- pyrochlore V2Lu2O7(331) slab, 2 O termination above O: r2SCAN electron work function 3.8 eV
- LaZnGa in P63/mmc, (10-10) surface, ending in half a plane of La over ZnGa: r2SCAN E_surf 1.3 J/m²
- RhAg2F5(010) slab in Cmcm, no. 63, 2 F termination above 2 Ag, from the bulk band edges: HSE06 EA 5.6 eV
- GaZn2RuBa(100) slab in P4/mmm, no. 123, RuZnGa termination above BaZn: r2SCAN electron work function 4.5 eV
- LaRbF4(101) slab in Pnma, no. 62, Rb termination above F and F: r2SCAN Δz of surface Rb (positive away from the slab center) -0.13 Å
- CuLaOSe in P4/nmm, no. 129, O vacancy (V_O): DD-RSH-CAM (remark: further charges may be stable) (2+/+) CTL above the VBM 1.16 eV, (2+/+) CTL below the CBM 2.13 eV, (+/0) CTL above the VBM 2.19 eV, (+/0) CTL below the CBM 1.10 eV
- Al2SrGe2(0001) slab in P-3m1, no. 164, a half-occupied layer of Sr termination above Ge: r2SCAN E_surf 1.0 J/m²
- MgTi2O10P2 in P21/c, no. 14, H interstitial (H_i), in the growth that favours it most: r2SCAN with HSE06 band edges (remark: further charges may be stable) defect formation energy ΔHD,q (q = +1, EF = EV) -2.92 eV, defect formation energy ΔHD,q (q = -1, EF = EV) 6.71 eV
- Pa in I4/mmm, (101) surface, ending in Pa over Pa: r2SCAN Δz of surface Pa (positive away from the slab center) -0.10 Å
- Y3Au3Sb4 in I-43d, O on Sb's site, in the growth that favours it most: r2SCAN with HSE06 band edges (remark: further charges may be stable) formation energy (EF = Eg/2) 3.73 eV
- SrMg2V2O8 in I41cd, (110) surface, ending in half a plane of O over O (out of MgV2O4), MgV2O3 (out of MgV2O4), half a plane of O and O: r2SCAN energy of filled surface states above the top of the valence band 1.61 eV, azimuthally averaged tensile surface stress 0.2 N/m
- olivine-type Ca2SiSe4, Se vacancy (V_Se), site 8d at 0.17 0.54 0.26, in the growth that favours it most: r2SCAN+rVV10 with HSE06 band edges (remark: further charges may be stable) defect formation energy ΔHD,q (q = +2, EF = EV) -0.01 eV, defect formation energy ΔHD,q (q = +1, EF = EV) 1.01 eV, defect formation energy ΔHD,q (q = 0, EF = EV) 2.31 eV
- ReBa2O5(101) slab in Pnma, no. 62, 2 O termination above Ba: r2SCAN Δz of surface O (positive away from the slab center) -0.10 Å
- zircon-type ZrSiO4, P at the Si position next to P at the Si position (P_Si–P_Si): HSE06 metastable (2+/+) CTL above the VBM 5.59 eV, metastable (2+/+) CTL below the CBM 0.86 eV, metastable (+/0) CTL above the VBM 5.14 eV, metastable (+/0) CTL below the CBM 1.32 eV, metastable (0/-) CTL above the VBM 6.04 eV, metastable (0/-) CTL below the CBM 0.41 eV
- Ti5BaO11 in P21/c, no. 14, neutral Ba vacancy (V_Ba), Ba-rich: r2SCAN formation energy 11.1 eV
- TiPrNaO4(101) slab in P4/nmm, no. 129, O termination above Pr: r2SCAN (remark: 4f levels left out) theoretical band gap at the surface 3.03 eV
- SnS2O6F2(001) slab in P21/c, no. 14, O termination above O, S, F, O, F and Sn, from the bulk band edges: r2SCAN+rVV10 EA 4.2 eV
- ordered InSb0.5P0.5(001) slab in P-4m2, no. 115, Sb termination above In and, on the other side, In termination above P: r2SCAN+rVV10 averaged surface energy E_surf 0.88 J/m², average of the principal surface stresses (mean of both faces, tension positive) 1.0 N/m
- La6MoO12 in R-3, La on Mo's site: r2SCAN with HSE06 band edges (remark: further charges may be stable) (2-/3-) CTL above the VBM 0.96 eV, (2-/3-) CTL below the CBM 2.76 eV
- SiO2(110) slab in Cc, no. 9, O termination above SiO, from the bulk band edges: r2SCAN EA 4.7 eV; vs expt.: SiO2 (phase not stated): electron affinity = 0.9 eV
- Bi3Mg3La in R-3, no. 148, Bi vacancy (V_Bi), in the growth that favours it most: r2SCAN+rVV10 with HSE06 band edges defect formation energy ΔHD,q (q = +3, EF = EV) 2.24 eV, defect formation energy ΔHD,q (q = +2, EF = EV) 1.76 eV, defect formation energy ΔHD,q (q = +1, EF = EV) 1.47 eV, defect formation energy ΔHD,q (q = 0, EF = EV) 2.19 eV, defect formation energy ΔHD,q (q = -1, EF = EV) 3.25 eV
- BaPd2SnBi in P21/m, (001) surface, ending in half a plane of Ba over Pd and, on the other side, ending in half a plane of Ba over Sn: r2SCAN+rVV10 averaged surface energy E_surf 0.99 J/m², average of the principal surface stresses (mean of both faces, tension positive) 0.2 N/m
- ZrO2, Cu migration by the interstitial mechanism, monoclinic, charge +1: CCSD(T) embedded in RPA+ (remark: this method missed its lab check) Em in the (1 0 0) plane 1.79 eV
- Fe0.25Mn0.75B4 in Pnnm, random alloy: r2SCAN mean atomic volume 7 Å^3/atom